DFT results

compound	space group	case	measured	method	remark	magnetization M [Bohr magnetons per atom]
Na2MnCl4	Pbam	-	-	PBEsol	-	0.71
VTaO4	Cmmm	(100) surface, 6.6 Å film	-	LDA	-	0.27
MgNi2O3	P-3m1, trigonal	(10-10)-oriented surface, slab thickness = 5.1 Å	-	PW91	-	0.30
Mn2CdSi	P4/mmm, tetragonal	-	-	PBEsol	-	1.11
Fe	-	(001)-oriented slab, roughly 10 Å in thickness, outermost Fe sites occupied by Co	-	PBEsol	-	2.27
Sr3Ti2RuO9	P-3m1, trigonal	-	-	HSEsol	-	0.13
Fe2AsI	P4mm, tetragonal	nanosheet, 2-layer stack	-	PBE+D3(BJ)	-	1.22
Mn2Fe3	C2/m, monoclinic	(001)-oriented surface, slab thickness = 13.3 Å	-	PBEsol	-	1.88
Mn2SbBi	P-6m2, hexagonal	(11-20)-oriented surface, slab thickness = 4.2 Å	-	PW91	-	1.63
FeMoSi2	P21	(001) surface, 4.7 Å film	-	r2SCAN	-	0.79
TiNbO4	-	(100)-oriented slab, film thickness ca. 10 Å, Miller indices {110} in the underlying tetragonal lattice, Se substitution at the outermost O positions	-	AM05	-	0.05
PdNi	-	(100)-oriented slab, parent-cubic {111} orientation, thickness of about 13 Å, with replacement of the outermost palladium by gold	-	PBEsol	-	0.45
brunogeierite (Fe2GeO4)	-	-	-	PBE	-	1.14
RuCo6	C2/m, monoclinic	-	-	PBEsol	-	1.15
K2MgNiF6	P4/mmm, tetragonal	-	-	PBEsol	-	0.20
EuS	Fm-3m	-	saturation moment per atom 3.45 μB (extrapolated to 0 K)	PBEsol	-	3.45
Co5ZnO8	F-43m, cubic	-	-	RPBE	-	0.21
NiClI	R3m, rhombohedral	nanosheet, 2-layer stack	-	LDA	-	0.58
Mn3Fe4	R-3m, rhombohedral	(0001)-oriented surface, slab thickness = 11.2 Å	-	r2SCAN	-	2.43
NiAs-type CrSb	P6_3/mmc, hexagonal	(11-20)-oriented surface, slab thickness = 6.0 Å	-	PBEsol	-	1.55
WV2MoO10	P-4, tetragonal	-	-	vdW-DF-C09	-	0.14
FeCoNi	I4mm, tetragonal	(100)-oriented surface, slab thickness = 4.9 Å	-	revPBE	-	1.71
RuCoSi2	P2_1, monoclinic	(100)-oriented surface, slab thickness = 13.7 Å	-	PBEsol	-	0.07
CrZnTe2	R-3m, rhombohedral	(11-20)-oriented surface, slab thickness = 5.9 Å	-	PBEsol	not the ground state	0.96